Relaxed structures from a DFT study of Sc on Al's site next to Y on Al's site in AlN (P63mc)

They can include metastable forms and reference structures, such as a clean host or a free molecule. Learned potentials proposed many of the starting structures, and made any amorphous part.

A periodic cell (Al148N150ScY), relaxed in r2SCAN:
300
Lattice="15.5355 0 0 -7.7677 13.4541 0 0 0 14.9367" pbc="T T T"
Al 0.003 1.797 0.002
Al 3.103 1.798 0.002
Al 12.451 1.855 0.002
Al -1.546 4.497 0.004
Al 1.554 4.481 0.002
Al 4.657 4.484 0.001
Al 7.756 4.499 0.004
Al 10.874 4.496 -0.001
Al -0.014 7.15 0
Al -3.11 7.174 0
Al 6.22 7.16 0.004
Al 9.32 7.176 -0.001
Al -4.664 9.866 0
Al 6.277 12.548 0.002
Al -6.201 12.559 0.004
Al -3.137 12.559 0
N 1.55 9.581 1.809
N -0.25 12.699 1.809
N 0.006 1.798 1.901
N 3.097 1.8 1.901
N 6.176 1.845 1.898
N 9.316 1.794 1.904
N 12.464 1.847 1.901
N -1.551 4.485 1.904
N 1.553 4.475 1.901
N 4.656 4.483 1.9
N 7.764 4.491 1.907
N 10.873 4.49 1.903
N -0.026 7.116 1.9
N 3.131 7.118 1.898
N -3.111 7.175 1.903
N 6.217 7.171 1.907
N 9.32 7.176 1.901
N -4.664 9.865 1.903
N -1.547 9.871 1.901
N 4.657 9.863 1.904
N 7.77 9.864 1.903
N -6.213 12.561 1.904
N -3.173 12.566 1.9
N 6.277 12.563 1.901
N 3.335 12.69 1.873
Y 1.531 11.648 2.436
Al 1.552 0.898 2.491
Al 4.646 0.906 2.487
Al 13.992 0.904 2.489
Al 7.711 0.955 2.486
Al 10.924 0.962 2.498
Al 0 3.588 2.491
Al 3.105 3.588 2.491
Al 6.203 3.61 2.497
Al 9.318 3.596 2.494
Al 12.436 3.613 2.5
Al -1.57 6.261 2.499
Al 1.553 6.263 2.487
Al 4.673 6.26 2.497
Al 7.771 6.282 2.495
Al 10.87 6.282 2.491
Al -0.025 8.889 2.487
Al 3.128 8.893 2.486
Al -3.11 8.969 2.489
Al 6.219 8.965 2.494
Al 9.322 8.965 2.491
Al -4.685 11.657 2.499
Al -1.636 11.68 2.487
Al 4.741 11.672 2.498
Al 7.792 11.656 2.5
N 1.553 0.897 4.392
N 4.659 0.898 4.391
N 7.764 0.897 4.395
N 10.878 0.907 4.405
N 13.981 0.897 4.395
N -0.001 3.589 4.392
N 3.107 3.589 4.392
N 6.213 3.593 4.397
N 9.32 3.589 4.395
N 12.428 3.595 4.4
N -1.558 6.278 4.398
N 1.553 6.278 4.391
N 4.663 6.276 4.397
N 7.769 6.28 4.394
N 10.873 6.281 4.391
N -3.105 8.971 4.39
N 0.003 8.968 4.394
N 3.104 8.968 4.395
N 6.213 8.969 4.395
N 9.322 8.968 4.391
N -4.664 11.658 4.398
N -1.555 11.665 4.394
N 4.67 11.66 4.405
N 7.773 11.658 4.4
N 1.553 11.661 4.634
Al 0.001 1.795 4.98
Al 3.105 1.795 4.98
Al 6.209 1.799 4.984
Al 9.32 1.794 4.99
Al 12.432 1.802 4.992
Al -1.552 4.486 4.986
Al 1.553 4.484 4.98
Al 4.658 4.484 4.986
Al 7.767 4.487 4.983
Al 10.873 4.489 4.983
Al -3.11 7.177 4.982
Al -0.002 7.17 4.985
Al 3.108 7.17 4.985
Al 6.215 7.175 4.983
Al 9.321 7.177 4.982
Al -4.661 9.865 4.982
Al -1.552 9.868 4.982
Al 4.66 9.867 4.99
Al 7.769 9.865 4.983
Al -6.214 12.559 4.986
Al -3.114 12.56 4.985
Al 3.133 12.573 5.042
Al 6.222 12.558 4.992
Al 1.554 9.84 5.052
Al -0.023 12.572 5.052
N 0.001 1.796 6.878
N 3.105 1.795 6.879
N 6.211 1.798 6.883
N 9.321 1.792 6.894
N 12.429 1.798 6.892
N -1.552 4.485 6.882
N 1.553 4.484 6.879
N 4.658 4.484 6.883
N 7.766 4.486 6.88
N 10.873 4.488 6.88
N -3.109 7.176 6.88
N -0.002 7.173 6.883
N 3.108 7.172 6.883
N 6.214 7.175 6.88
N 9.321 7.176 6.88
N 1.553 9.842 6.937
N -4.662 9.866 6.88
N -1.553 9.868 6.885
N 4.658 9.868 6.894
N 7.769 9.865 6.88
N -6.214 12.56 6.882
N -3.112 12.558 6.883
N -0.022 12.57 6.937
N 3.13 12.572 6.932
N 6.217 12.557 6.892
Al 1.553 0.899 7.469
Al 4.657 0.899 7.47
Al 7.76 0.909 7.491
Al 10.879 0.904 7.499
Al 13.986 0.9 7.47
Al 0.001 3.588 7.469
Al 3.105 3.588 7.47
Al 6.212 3.591 7.47
Al 9.32 3.593 7.469
Al 12.428 3.594 7.47
Al -1.557 6.278 7.469
Al 1.553 6.276 7.47
Al 4.662 6.277 7.47
Al 7.768 6.28 7.469
Al 10.873 6.281 7.471
Al -3.11 8.969 7.469
Al -0.009 8.96 7.49
Al 3.112 8.958 7.491
Al 6.217 8.968 7.469
Al 9.321 8.969 7.471
Al -4.664 11.659 7.469
Al -1.567 11.659 7.49
Al 1.557 11.663 7.465
Al 4.668 11.662 7.499
Al 7.772 11.658 7.47
N 1.553 0.898 9.368
N 4.656 0.899 9.366
N 7.761 0.904 9.383
N 10.875 0.897 9.403
N 13.987 0.901 9.364
N 0 3.588 9.367
N 3.105 3.588 9.368
N 6.212 3.591 9.367
N 9.32 3.596 9.364
N 12.427 3.594 9.365
N -1.557 6.279 9.366
N 1.552 6.275 9.366
N 4.661 6.277 9.367
N 7.768 6.28 9.366
N 10.873 6.28 9.369
N -3.112 8.968 9.366
N -0.008 8.965 9.383
N 3.109 8.962 9.383
N 6.22 8.966 9.364
N 9.321 8.969 9.369
N -4.664 11.659 9.366
N -1.563 11.657 9.383
N 1.557 11.663 9.388
N 4.66 11.662 9.403
N 7.772 11.657 9.365
Al 0.002 1.796 9.96
Al 3.104 1.795 9.959
Al 6.205 1.8 9.96
Al 9.313 1.807 9.954
Al 12.44 1.804 9.953
Al -1.553 4.486 9.955
Al 1.553 4.483 9.959
Al 4.659 4.485 9.957
Al 7.765 4.488 9.956
Al 10.874 4.488 9.958
Al -3.11 7.175 9.958
Al -0.002 7.167 9.957
Al 3.106 7.166 9.96
Al 6.215 7.173 9.956
Al 9.32 7.176 9.959
Al -4.663 9.866 9.958
Al -1.563 9.862 9.96
Al 1.551 9.863 9.958
Al 4.667 9.854 9.954
Al 7.769 9.865 9.958
Al -6.213 12.558 9.955
Al -3.117 12.561 9.957
Al -0.005 12.558 9.958
Al 3.102 12.556 9.999
Al 6.227 12.564 9.953
N 9.305 1.816 11.839
N 12.449 1.811 11.84
N -0.002 7.161 11.849
N 4.671 9.843 11.839
N -3.122 12.564 11.849
N 6.238 12.568 11.84
N 0.003 1.797 11.859
N 3.104 1.796 11.857
N 6.202 1.801 11.854
N -1.55 4.487 11.851
N 1.553 4.482 11.857
N 4.657 4.484 11.854
N 7.762 4.49 11.853
N 10.874 4.488 11.857
N -3.109 7.175 11.856
N 3.106 7.163 11.854
N 6.215 7.17 11.853
N 9.32 7.176 11.858
N -4.663 9.866 11.856
N -1.565 9.861 11.851
N 1.548 9.853 11.862
N 7.769 9.865 11.857
N -6.211 12.561 11.851
N -0.016 12.561 11.862
N 3.103 12.556 11.955
Al 1.554 0.897 12.447
Al 4.654 0.899 12.447
Al 7.761 0.913 12.429
Al 13.986 0.9 12.445
Al 10.875 0.965 12.413
Al 0 3.589 12.447
Al 3.106 3.588 12.447
Al 6.21 3.593 12.445
Al 9.314 3.603 12.449
Al 12.434 3.601 12.446
Al -1.557 6.276 12.445
Al 1.552 6.274 12.447
Al 4.662 6.274 12.445
Al 7.767 6.279 12.447
Al 10.873 6.281 12.449
Al -3.114 8.966 12.45
Al -0.019 8.95 12.43
Al 3.116 8.957 12.429
Al 6.223 8.957 12.449
Al 9.322 8.968 12.449
Al 4.718 11.628 12.413
Al -4.666 11.66 12.445
Al -1.581 11.655 12.43
Al 7.781 11.66 12.446
Al 1.504 11.633 12.468
N 1.554 0.898 14.348
N 4.655 0.9 14.349
N 7.761 0.927 14.32
N 13.98 0.897 14.35
N 10.878 1.104 14.279
N 0 3.589 14.348
N 3.106 3.588 14.346
N 6.209 3.598 14.343
N 9.304 3.629 14.348
N 12.444 3.631 14.341
N -1.563 6.275 14.341
N 1.552 6.274 14.348
N 4.666 6.271 14.343
N 7.769 6.281 14.346
N 10.872 6.286 14.347
N -0.046 8.92 14.316
N 6.241 8.935 14.348
N -3.118 8.964 14.349
N 3.129 8.95 14.32
N 9.325 8.966 14.347
N -1.62 11.647 14.316
N 4.841 11.561 14.279
N -4.67 11.656 14.341
N 7.812 11.654 14.341
N 1.402 11.574 14.391
Sc 3.164 12.591 14.778
Al 6.202 1.81 14.935
Al 9.302 1.845 14.93
Al 3.114 7.159 14.935
Al 1.523 9.756 14.89
Al 4.694 9.826 14.93
Al -1.563 9.862 14.924
Al 7.777 9.862 14.935
Al -0.112 12.588 14.89

A periodic cell (Al148N150ScY, charge -1, net moment 1 μB), relaxed in r2SCAN:
300
Lattice="15.5355 0 0 -7.7677 13.4541 0 0 0 14.9367" pbc="T T T"
Al -0.001 1.792 0
Al 3.101 1.795 0.002
Al 9.305 1.816 0.004
Al -1.536 4.504 0.008
Al 1.553 4.478 0.003
Al 4.642 4.498 0.006
Al 7.759 4.493 0.003
Al 10.874 4.492 0
Al -3.111 7.164 0.003
Al -0.009 7.151 0.007
Al 3.11 7.159 0.004
Al 6.222 7.151 0.005
Al 9.322 7.173 0
Al -6.202 12.56 0.007
N -0.004 1.793 1.903
N 3.104 1.795 1.904
N 6.212 1.8 1.902
N 9.321 1.821 1.94
N 12.423 1.798 1.9
N -1.548 4.487 1.909
N 1.552 4.482 1.904
N 4.652 4.488 1.907
N 7.759 4.493 1.91
N 10.879 4.492 1.907
N -3.106 7.172 1.905
N 0 7.171 1.91
N 3.105 7.175 1.907
N 6.211 7.17 1.907
N 9.32 7.176 1.904
N -4.662 9.866 1.903
N -1.559 9.861 1.907
N 1.552 9.871 1.904
N 4.666 9.864 1.905
N 7.768 9.865 1.902
N -6.215 12.56 1.908
N -3.119 12.557 1.907
N 6.219 12.552 1.903
N -0.028 12.558 2.095
N 3.129 12.558 2.192
Al 1.552 0.898 2.491
Al 4.663 0.896 2.49
Al 7.773 0.915 2.537
Al 13.974 0.893 2.489
Al -0.001 3.586 2.492
Al 3.104 3.587 2.493
Al 6.21 3.592 2.493
Al 9.319 3.606 2.5
Al 12.428 3.593 2.493
Al -1.554 6.28 2.496
Al 1.553 6.277 2.493
Al 4.658 6.28 2.495
Al 7.766 6.281 2.494
Al 10.875 6.281 2.491
Al -3.109 8.966 2.49
Al -0.003 8.973 2.493
Al 3.106 8.975 2.493
Al 6.216 8.964 2.492
Al 9.321 8.969 2.489
Al -4.665 11.659 2.494
Al -1.58 11.65 2.532
Al 7.772 11.658 2.493
Al 10.865 0.927 2.568
Al 4.691 11.643 2.564
Al 1.539 11.663 2.579
N 1.552 0.898 4.391
N 4.658 0.898 4.394
N 7.765 0.921 4.437
N 13.98 0.896 4.396
N 0 3.588 4.391
N 3.104 3.588 4.392
N 6.209 3.594 4.394
N 9.319 3.606 4.405
N 12.431 3.594 4.395
N -1.556 6.279 4.394
N 1.553 6.276 4.391
N 4.66 6.279 4.393
N 7.767 6.284 4.393
N 10.874 6.283 4.392
N -3.112 8.965 4.392
N -0.003 8.966 4.398
N 3.108 8.969 4.399
N 6.218 8.964 4.393
N 9.321 8.969 4.39
N -1.583 11.648 4.43
N -4.667 11.659 4.394
N 7.773 11.659 4.394
N 10.875 0.933 4.456
N 1.541 11.639 4.47
N 4.696 11.641 4.452
Al 0 1.794 4.978
Al 3.104 1.795 4.978
Al 6.205 1.803 4.991
Al 9.316 1.816 5.011
Al 12.436 1.806 5.002
Al -1.552 4.488 4.98
Al 1.552 4.484 4.981
Al 4.656 4.487 4.98
Al 7.763 4.492 4.981
Al 10.876 4.492 4.981
Al -3.11 7.176 4.981
Al -0.001 7.173 4.978
Al 3.106 7.174 4.978
Al 6.214 7.174 4.981
Al 9.321 7.177 4.98
Al -4.662 9.865 4.98
Al -1.561 9.859 4.991
Al 1.55 9.855 5.007
Al 4.668 9.854 5.002
Al 7.769 9.865 4.98
Al -6.214 12.558 4.98
Al -3.12 12.558 4.992
Al -0.015 12.558 4.978
Al 3.113 12.557 4.96
Al 6.228 12.558 5.002
N 0.004 1.797 6.875
N 3.102 1.797 6.876
N 6.202 1.802 6.886
N 9.318 1.805 6.904
N 12.438 1.802 6.895
N -1.551 4.487 6.877
N 1.552 4.484 6.878
N 4.655 4.487 6.877
N 7.763 4.491 6.877
N 10.877 4.492 6.877
N -3.108 7.175 6.88
N -0.001 7.17 6.875
N 3.106 7.169 6.874
N 6.214 7.174 6.879
N 9.321 7.177 6.88
N -4.663 9.866 6.879
N -1.559 9.86 6.886
N 1.552 9.857 6.902
N 4.664 9.858 6.895
N 7.77 9.865 6.878
N -6.214 12.559 6.879
N -3.116 12.56 6.887
N -0.008 12.56 6.888
N 3.111 12.559 6.88
N 6.223 12.56 6.896
Al 1.553 0.898 7.468
Al 4.652 0.899 7.468
Al 7.759 0.899 7.463
Al 10.878 0.895 7.464
Al 13.99 0.901 7.47
Al 0 3.588 7.468
Al 3.105 3.588 7.468
Al 6.211 3.595 7.467
Al 9.32 3.602 7.467
Al 12.429 3.598 7.469
Al -1.554 6.279 7.468
Al 1.552 6.277 7.467
Al 4.659 6.278 7.468
Al 7.767 6.281 7.471
Al 10.874 6.281 7.472
Al -3.111 8.968 7.472
Al -0.007 8.962 7.467
Al 3.11 8.959 7.467
Al 6.22 8.965 7.472
Al 9.322 8.969 7.472
Al -4.664 11.659 7.471
Al -1.558 11.66 7.466
Al 1.554 11.666 7.463
Al 4.659 11.661 7.467
Al 7.773 11.657 7.472
N 1.553 0.897 9.366
N 4.65 0.898 9.358
N 7.756 0.903 9.357
N 10.881 0.898 9.367
N 13.993 0.9 9.357
N 0 3.588 9.366
N 3.105 3.588 9.366
N 6.211 3.599 9.36
N 9.32 3.606 9.355
N 12.428 3.602 9.36
N -1.555 6.279 9.364
N 1.553 6.276 9.365
N 4.66 6.278 9.365
N 7.768 6.281 9.368
N 10.874 6.282 9.369
N -3.112 8.967 9.367
N -0.01 8.958 9.353
N 3.113 8.955 9.351
N 6.223 8.964 9.365
N 9.322 8.968 9.37
N -4.664 11.656 9.365
N -1.56 11.657 9.364
N 1.555 11.664 9.378
N 4.662 11.659 9.373
N 7.775 11.654 9.364
Al 6.199 1.804 9.939
Al 9.316 1.808 9.921
Al 12.442 1.805 9.932
Al 1.553 9.845 9.919
Al 4.661 9.854 9.941
Al 6.225 12.561 9.942
Al 0.003 1.795 9.96
Al 3.104 1.794 9.96
Al -1.552 4.488 9.957
Al 1.552 4.484 9.959
Al 4.658 4.487 9.957
Al 7.767 4.487 9.96
Al 10.873 4.488 9.962
Al -3.108 7.175 9.961
Al -0.002 7.172 9.957
Al 3.106 7.171 9.958
Al 6.214 7.173 9.959
Al 9.321 7.175 9.962
Al -4.661 9.866 9.962
Al -1.554 9.861 9.951
Al 7.77 9.864 9.961
Al -6.212 12.557 9.958
Al -3.113 12.559 9.951
Al -0.012 12.565 9.952
Al 3.114 12.562 9.973
N 6.18 1.817 11.821
N 9.31 1.824 11.793
N 12.464 1.821 11.812
N 1.553 9.811 11.789
N 4.663 9.835 11.827
N -1.552 9.852 11.842
N -3.121 12.564 11.841
N 6.241 12.567 11.827
N 0.005 1.796 11.859
N 3.1 1.796 11.857
N -1.546 4.491 11.852
N 1.552 4.482 11.857
N 4.652 4.489 11.853
N 7.763 4.487 11.857
N 10.875 4.486 11.859
N -3.107 7.172 11.857
N -0.001 7.163 11.852
N 3.106 7.163 11.854
N 6.215 7.167 11.855
N 9.321 7.175 11.86
N -4.66 9.865 11.86
N 7.769 9.864 11.86
N -6.21 12.559 11.853
N -0.023 12.576 11.853
N 3.123 12.569 11.898
Al 1.554 0.896 12.449
Al 4.658 0.898 12.442
Al 13.982 0.897 12.436
Al 7.754 0.951 12.394
Al 10.881 0.977 12.38
Al -0.001 3.588 12.447
Al 3.105 3.588 12.447
Al 6.205 3.596 12.447
Al 12.436 3.599 12.446
Al -1.553 6.278 12.449
Al 1.552 6.275 12.448
Al 4.659 6.277 12.449
Al 0 8.959 12.443
Al 3.105 8.96 12.437
Al 6.218 8.958 12.45
Al -1.58 11.646 12.442
Al 1.528 11.604 12.361
Al 4.716 11.625 12.411
Al 7.778 11.66 12.448
Al 9.317 3.59 12.464
Al 7.768 6.276 12.452
Al 10.875 6.278 12.453
Al -3.105 8.966 12.453
Al 9.324 8.967 12.453
Al -4.66 11.661 12.451
N 7.715 1.122 14.24
N 10.91 1.214 14.211
N 1.459 11.404 14.165
N 4.647 0.899 14.348
N 13.982 0.892 14.347
N 3.101 3.587 14.349
N 6.182 3.637 14.347
N 12.463 3.654 14.345
N -1.554 6.276 14.348
N 4.658 6.276 14.349
N 7.771 6.279 14.349
N 10.873 6.283 14.35
N -3.127 8.939 14.35
N -0.033 8.908 14.345
N 3.127 8.931 14.345
N 6.25 8.916 14.347
N 9.326 8.963 14.349
N 4.902 11.512 14.252
N -1.705 11.578 14.301
N -4.684 11.656 14.348
N 7.822 11.652 14.345
N 1.551 0.899 14.351
N 0.002 3.586 14.35
N 9.31 3.641 14.361
N 1.553 6.266 14.351
Al 6.18 1.852 14.926
Al 12.458 1.877 14.923
Al -1.576 9.844 14.929
Al 1.532 9.774 14.924
Al 4.707 9.813 14.926
Al -4.66 9.863 14.934
Al 7.776 9.858 14.931
Al -3.139 12.545 14.935
Al 6.278 12.531 14.928
Sc 0.027 12.632 14.927
Y 3.089 12.61 14.904

A periodic cell (Al148N150ScY, charge +1, net moment 1 μB), relaxed in HSEsol:
300
Lattice="15.4668 0 0 -7.7334 13.3947 0 0 0 14.8366" pbc="T T T"
Al 12.4 1.847 -0.001
Al -1.537 4.476 0.001
Al 7.724 4.482 -0.001
Al 6.195 7.128 0.002
Al 6.252 12.492 0
N 1.552 9.587 1.825
N -0.392 12.728 1.751
N 0.003 1.789 1.888
N 3.082 1.793 1.887
N 6.143 1.828 1.874
N 9.277 1.779 1.891
N 12.403 1.826 1.889
N -1.543 4.463 1.891
N 1.546 4.457 1.888
N 4.635 4.463 1.886
N 7.734 4.465 1.895
N 10.83 4.467 1.89
N -3.091 7.141 1.89
N -0.019 7.092 1.888
N 3.114 7.099 1.888
N 6.193 7.136 1.895
N 9.284 7.142 1.889
N -4.634 9.823 1.891
N -1.528 9.831 1.889
N 4.645 9.814 1.893
N 7.74 9.82 1.891
N -6.187 12.507 1.89
N -3.154 12.52 1.876
N 6.234 12.504 1.89
N 3.264 12.595 1.881
Y 1.422 11.643 2.353
Al 1.541 0.897 2.473
Al 4.613 0.91 2.476
Al 10.878 0.945 2.488
Al 13.93 0.896 2.473
Al 7.685 1.043 2.511
Al 0.001 3.571 2.473
Al 3.088 3.575 2.473
Al 6.174 3.61 2.48
Al 9.288 3.588 2.477
Al 12.384 3.591 2.482
Al -1.557 6.231 2.481
Al 1.55 6.236 2.471
Al 4.652 6.238 2.479
Al 7.741 6.254 2.477
Al 10.827 6.253 2.472
Al -0.016 8.847 2.483
Al -3.097 8.917 2.472
Al 3.125 8.866 2.479
Al 6.198 8.922 2.477
Al 9.283 8.924 2.472
Al -4.679 11.6 2.482
Al -1.705 11.577 2.511
Al 4.706 11.607 2.485
Al 7.751 11.603 2.481
N 1.548 0.892 4.363
N 4.642 0.892 4.363
N 7.734 0.891 4.373
N 10.83 0.9 4.377
N 13.92 0.891 4.367
N 0.001 3.571 4.363
N 3.096 3.571 4.362
N 6.188 3.57 4.365
N 9.281 3.567 4.366
N 12.375 3.575 4.37
N -1.548 6.249 4.369
N 1.549 6.25 4.363
N 4.645 6.247 4.367
N 7.738 6.249 4.364
N 10.829 6.251 4.361
N -3.086 8.933 4.361
N 0.003 8.926 4.37
N 3.096 8.927 4.372
N 6.19 8.928 4.367
N 9.285 8.928 4.361
N -4.637 11.608 4.366
N -1.544 11.612 4.371
N 4.65 11.605 4.377
N 7.74 11.606 4.37
N 1.536 11.611 4.532
Al 0.001 1.787 4.945
Al 3.089 1.789 4.948
Al 1.547 4.463 4.946
Al 7.736 4.467 4.95
Al 10.83 4.468 4.949
Al -3.093 7.142 4.948
Al 6.191 7.142 4.948
Al 9.283 7.144 4.947
Al -4.639 9.819 4.948
Al 7.738 9.819 4.948
Al 6.176 1.793 4.965
Al 9.291 1.789 4.97
Al 12.381 1.791 4.96
Al -1.543 4.464 4.952
Al 4.638 4.465 4.952
Al 0.002 7.134 4.955
Al 3.097 7.137 4.952
Al -1.542 9.813 4.963
Al 1.552 9.802 5
Al 4.645 9.82 4.959
Al -6.187 12.504 4.952
Al -3.104 12.508 4.966
Al -0.017 12.512 5.03
Al 3.114 12.508 4.987
Al 6.195 12.501 4.958
N 0.002 1.787 6.833
N 3.094 1.786 6.834
N 6.186 1.787 6.846
N 12.373 1.787 6.848
N -1.545 4.465 6.838
N 1.548 4.464 6.834
N 4.64 4.463 6.837
N 7.734 4.464 6.835
N 10.827 4.467 6.835
N -3.093 7.145 6.835
N 0 7.142 6.841
N 3.095 7.141 6.84
N 6.189 7.142 6.835
N 9.282 7.144 6.834
N -4.638 9.822 6.835
N -1.544 9.825 6.848
N 7.737 9.821 6.835
N -6.184 12.503 6.837
N -3.093 12.502 6.846
N 6.189 12.5 6.847
N 9.28 1.782 6.857
N 1.547 9.809 6.88
N 4.64 9.824 6.852
N -0.016 12.511 6.895
N 3.108 12.509 6.874
Al 1.546 0.894 7.418
Al 4.635 0.896 7.425
Al 10.833 0.893 7.448
Al 13.925 0.895 7.419
Al 0.002 3.571 7.418
Al 3.092 3.572 7.419
Al 6.186 3.578 7.422
Al 9.282 3.579 7.42
Al 12.375 3.577 7.419
Al -1.548 6.249 7.419
Al 1.548 6.247 7.42
Al 4.643 6.25 7.419
Al 7.736 6.252 7.417
Al 10.827 6.252 7.419
Al -3.096 8.927 7.421
Al -0.002 8.921 7.439
Al 3.099 8.92 7.437
Al 6.192 8.927 7.417
Al 9.281 8.928 7.419
Al -4.645 11.605 7.421
Al 1.555 11.609 7.432
Al 4.645 11.609 7.445
Al 7.738 11.605 7.417
Al 7.729 0.904 7.45
Al -1.558 11.605 7.45
N 1.546 0.894 9.306
N 4.635 0.896 9.309
N 7.727 0.898 9.333
N 10.828 0.889 9.345
N 13.926 0.896 9.303
N 0.001 3.572 9.306
N 3.092 3.573 9.307
N 6.186 3.576 9.308
N 9.28 3.58 9.305
N 12.373 3.577 9.305
N 1.547 6.248 9.307
N -1.549 6.251 9.306
N 4.642 6.251 9.306
N 7.735 6.252 9.305
N 10.827 6.252 9.307
N -3.097 8.927 9.307
N -0.003 8.926 9.324
N 3.093 8.924 9.322
N 6.193 8.926 9.303
N 9.281 8.928 9.307
N -4.643 11.606 9.306
N -1.553 11.607 9.334
N 1.55 11.613 9.342
N 4.637 11.611 9.343
N 7.737 11.605 9.303
Al 0.002 1.789 9.89
Al 3.087 1.79 9.89
Al 6.174 1.796 9.89
Al 9.277 1.802 9.885
Al 12.387 1.795 9.884
Al -1.545 4.466 9.886
Al 1.546 4.464 9.89
Al 4.637 4.467 9.888
Al 7.733 4.47 9.888
Al 10.828 4.469 9.89
Al -3.095 7.142 9.89
Al -0.001 7.134 9.889
Al 3.094 7.135 9.891
Al 6.189 7.142 9.887
Al 9.28 7.144 9.89
Al -4.643 9.821 9.89
Al -1.555 9.813 9.892
Al 1.546 9.817 9.897
Al 4.648 9.81 9.884
Al 7.736 9.821 9.889
Al -6.188 12.503 9.886
Al -3.108 12.507 9.887
Al -0.005 12.503 9.902
Al 3.093 12.5 9.94
Al 6.2 12.508 9.882
N 0.002 1.789 11.781
N 3.087 1.791 11.779
N 6.17 1.798 11.776
N 9.269 1.81 11.763
N 12.394 1.802 11.764
N -1.542 4.467 11.773
N 1.546 4.464 11.779
N 4.635 4.467 11.776
N 7.729 4.471 11.776
N 10.828 4.468 11.78
N -3.094 7.142 11.779
N -0.001 7.131 11.774
N 3.092 7.134 11.777
N 6.189 7.138 11.775
N 9.28 7.144 11.78
N -4.642 9.822 11.78
N -1.557 9.813 11.776
N 1.542 9.812 11.797
N 4.65 9.799 11.762
N 7.735 9.822 11.779
N -6.186 12.506 11.772
N -3.114 12.511 11.771
N -0.017 12.507 11.809
N 6.21 12.512 11.762
N 3.089 12.499 11.895
Al 7.725 0.926 12.325
Al 10.83 0.963 12.33
Al -0.017 8.908 12.348
Al 3.107 8.916 12.347
Al -1.588 11.597 12.325
Al 4.704 11.573 12.328
Al 1.544 0.894 12.36
Al 4.628 0.9 12.354
Al 13.926 0.896 12.359
Al 0 3.574 12.36
Al 3.09 3.575 12.359
Al 6.181 3.586 12.355
Al 9.276 3.592 12.362
Al 12.381 3.585 12.359
Al -1.549 6.247 12.358
Al 1.546 6.246 12.361
Al 4.642 6.25 12.358
Al 7.734 6.253 12.361
Al 10.826 6.253 12.362
Al -3.103 8.922 12.363
Al 6.198 8.917 12.363
Al 9.28 8.927 12.362
Al -4.653 11.607 12.355
Al 1.503 11.58 12.382
Al 7.745 11.607 12.359
N 4.632 0.898 14.249
N 7.722 0.939 14.216
N 10.831 1.091 14.193
N 6.181 3.589 14.247
N 12.39 3.613 14.246
N -1.553 6.248 14.246
N 4.646 6.247 14.248
N -0.039 8.886 14.231
N 3.115 8.917 14.232
N 4.819 11.51 14.19
N -4.654 11.603 14.245
N -1.627 11.593 14.212
N 7.776 11.601 14.246
N 1.546 0.894 14.252
N 13.917 0.89 14.255
N 0.001 3.573 14.253
N 3.092 3.574 14.251
N 9.265 3.613 14.254
N 1.548 6.249 14.254
N 7.737 6.253 14.252
N 10.827 6.257 14.252
N -3.101 8.924 14.256
N 6.216 8.895 14.252
N 9.286 8.925 14.253
N 1.389 11.535 14.331
Al -0.127 12.545 14.668
Sc 3.163 12.534 14.674
Al 0.002 1.789 14.835
Al 3.084 1.794 14.833
Al 6.165 1.814 14.813
Al 9.266 1.842 14.822
Al 1.547 4.462 14.835
Al 4.633 4.47 14.831
Al 10.831 4.477 14.83
Al -3.094 7.139 14.832
Al -0.012 7.115 14.834
Al 3.101 7.128 14.834
Al 9.281 7.144 14.833
Al 1.523 9.71 14.795
Al -4.644 9.821 14.831
Al -1.557 9.813 14.816
Al 4.681 9.779 14.833
Al 7.744 9.817 14.832
Al -6.179 12.505 14.835
Al -3.137 12.508 14.815
